According to HSE06 ΔSCF on r2SCAN+rVV10 geometries, an F atom (bonded to Ga of the surface; accepting an H bond from O) of reacted F2 (split into F (on Ga and Zn) and F (on Ga)) on a-InGaZnO4 with OH coverage of 6.9 nm⁻² (surface coverage 0.86 nm⁻²) (remark: not checked against measurements; one small patch, and a learned potential made the glass; the surface is metastable, as it has a lower form; other products may be lower) has a ΔBE(F 1s) vs. F bonded to F in F2(g) of -7.92 eV. According to HSE06, LaRhSi (P213) (after r2SCAN structural relaxation) has an areal ballistic conductance for transport normal to the (001) plane of 0.196 ×10¹⁵ S/m², an areal ballistic conductance for transport normal to the (110) plane of 0.198 ×10¹⁵ S/m² and an areal ballistic conductance for transport normal to the (111) plane of 0.203 ×10¹⁵ S/m². According to HSE06 on r2SCAN+rVV10 geometries, Al-for-Hf substitution at the (100)-plane 180° ferroelectric domain wall in o-phase (Pca2_1) Hf0.5Zr0.5O2 (with the tetragonal pattern reversed and the polar layers in register, cations ordered in planes that alternate along c, charge -1, defect at (0, 0, 0) of the non-polar parent's cell, one defect per 51 Å² of wall, wall moving with oxygen crossing the cation plane) (remark: not checked against measurements; the wall slides freely from some places; uncorrected for its images' field, which can attract the wall) has a maximum cumulative energy rise as the domain wall passes the defect, easier direction of 0.366 eV and an overall DW propagation barrier across the defect site (harder direction) of 0.534 eV. At the PBEsol + Landauer transport level, a symmetric [1-10] tilt grain boundary on the (112) plane of C11b MoSi2 containing Al in place of Si (segregant areal density 2.44 nm^-2) (remark: the same calculation in r2SCAN missed its lab check on pure metals' clean boundaries; may not be converged; sensitive to the cell, as the crystal has few channels) shows a ΔRA relative to the clean boundary of 10.5 fΩ m², an area-specific resistance of 24.2 fΩ m², a ⟨R⟩, average electron reflection probability of 77.7 % and an area-normalised Landauer conductance, G/A of 0.03218 ×10¹⁵ S/m². At the r2SCAN level, a silicon dopant on an aluminum site next to a carbon dopant on an oxygen site (SiAl–CO) in alpha-Al2O3 (charge state -1) (remark: such values missed their lab check) shows an O 1s BE shift vs. defect-free bulk in the initial-state approximation (single atom 3.0 Å from the defect centre, higher-valued of 2 environments at this distance) of -0.58 eV, an initial-state ΔBE(O 1s) vs. defect-free crystal (single atom at r = 3.1 Å from defect center) of -0.60 eV, an initial-state ΔBE(O 1s) vs. defect-free crystal (single atom at r = 3.4 Å from defect center) of -0.86 eV and an initial-state ΔBE(O 1s) vs. defect-free crystal (single atom at r = 3.5 Å from defect center) of -0.79 eV. According to rev-vdW-DF2, the Mo(NH2)F4 adsorbate on the mixed molybdenum/nitrogen termination of beta-Mo2N(001) has a shortest bond between an Mo atom of the adsorbate and an Mo atom of the surface of 2.80 Å, a minimum bond length from adsorbed-species fluorine to surface molybdenum of 2.07 Å, a minimum bond length from adsorbed-species nitrogen to surface molybdenum of 2.13 Å, a longest Mo-F bond length in the adsorbate of 2.09 Å, a r(Mo–N) within the adsorbate of 2.08 Å and a r(N–H) within the adsorbate of 1.03 Å. At the scalar-relativistic r2SCAN level, an isolated pair of neutral C and Cu atoms (lowest electronic state found, classical scattering by the repulsive part of the potential, C striking Cu at rest, by laboratory energy) (remark: not checked against measurements) shows a Sn(E = 119 eV) of 59.3 eV Å², a Sn(E = 357 eV) of 103 eV Å², a Sn(E = 1189 eV) of 165 eV Å² and a Sn(E = 3567 eV) of 204 eV Å². According to ωB97M-V/SMD//B3LYP-D4, the aqueous cleavage of the Hf-O bond of Hf(OH)3-OAl(OH)2(H2O) (a cluster model of doped or mixed HfO2) by H3PO4 (extra explicit waters: 3, etchant: 1 M, path: new group binds to the metal first) (remark: this method missed its lab check; includes the metal's uptake of water; the metal may hold too few waters; forms with a further bridge, which can be much lower, were left out) has a complexation free energy at 25 °C (reactant complex minus separated reactants) of -31.5 kJ/mol, a ΔG(INT1) at 25 °C relative to separated reactants (scissile bond intact, incoming non-water ligand coordinated to the metal) of -74.5 kJ/mol, a Gibbs free energy of the second transition state (H transfer) relative to the separated reactants at 25 °C of -54.7 kJ/mol, a relative Gibbs energy ΔG of INT2 (bond uncleaved, incoming non-water group bound to the metal, 25 °C, separated reactants as zero) of -123.5 kJ/mol, a ΔG‡ for Hf-O bond cleavage via TS3 measured from the separated reactants at 25 °C of -57.3 kJ/mol and a product-complex free energy at 25 °C, referenced to the free reactants of -63.2 kJ/mol. At the r2SCAN level, r-TiAl2 (after r2SCAN structural relaxation) shows a mean Fermi velocity vF of 4.88 ×10⁵ m/s. According to r2SCAN with HSE06 band edges, an yttrium dopant on a carbon site (YC) in 4H-SiC (P63mc) (substitutional 2a site bonded to 4 Si, mean bond length at the site 1.89 Å, chemical-potential limit that minimises the formation energy, μ_Y − μ_Y(elemental) = -1.62 eV, μ_C − μ_C(elemental) = -0.4 eV) (remark: not converged with the cell's size; an unsure finite-size correction; not checked against measurements) has a formation energy at the VBM for charge state +4 of 5.47 eV and a formation energy at the VBM for charge state +3 of 6.10 eV. According to r2SCAN+rVV10, the reaction AsH3(g) + Cl* → AsH2* + HCl(g) (exchange with a surface group; the two bonds swap partners) at a surface Si atom on chlorine-terminated Si(110) surface (periodic cell with a 1.25 nm² cross section) (remark: includes the strain of a crowded layer; so low a frequency is only rough) has a TS imaginary frequency (lower bound) of 32 cm^-1. According to r2SCAN+rVV10, a free-standing (0001) film of 5 cation layers cut from layered hexagonal (P63/mmc) AlN (indexing cell: 3.3 × 3.3 × 4.1 Å, adsorbates: none) (remark: not checked against measurements; the k-mesh can miss a band edge) has an ionization energy averaged over both surfaces of 5.76 eV, a mean electron affinity of the two faces of 1.63 eV and a calculated E_gap (counting any surface states) of 4.12 eV. At the B3LYP-D4/C-PCM level, the second intermediate in the aqueous cleavage of the Si-Si bond of SiH2(OH)-SiF3 (a cluster model of silicon) by HF2⁻ (3 further explicit waters, etchant at 1 mol/L, associative path; at this point: with the bond broken and a new group on the center) shows a d(Si–Si) for the bond to the leaving group of 5.418 Å, a Si–F distance to the incoming group of 1.628 Å and an angle between the newly bound group and the leaving group at the reaction center of 45 degrees. At the r2SCAN+rVV10 level, AlCl3 adsorbed on InP(100)-(2×2), ending in P dimers with one H each (coverage 0.72 per nm², intact) shows a net Bader charge of the adsorbate of -0.09 e and a vacuum level shift upon adsorption of 0.71 eV. At the rev-vdW-DF2//r2SCAN+rVV10 level, the reaction N-H* + Hf(NEtMe)4 → N-Hf(NEtMe)3* + HNEtMe (Hf(NEtMe)4 = tetrakis(ethylmethylamido)hafnium) at a full inhibitor layer of acetic acid (bound by AcOH + NH2* → C2H3O2* + NH3; 4.3 per nm²), less one molecule per cell, on a-Si3N4 surface bearing 4.3 NH2 groups and 4.3 NH groups per nm² (lateral cell area: 1.16 nm²) (remark: not checked against measurements; crowded by its periodic images; its edge-sharing tetrahedra may be unusually reactive; one patch of a glass that a learned potential made; the slab has a lower form) shows an energy barrier with respect to the adsorbed state of 1.29 eV. At the HISS level, a near-interface Si2O≡Si• center with added Cl in Al2O3/Si(001) (0.6 Å above the lower Si(001)/Al2O3 interface, in the Si, interface 2) (remark: one site in one model; shallow levels aren't counted; a lower structure may be missing) shows a thermodynamically stable charge state across the entire band gap of Si of 0.00 e.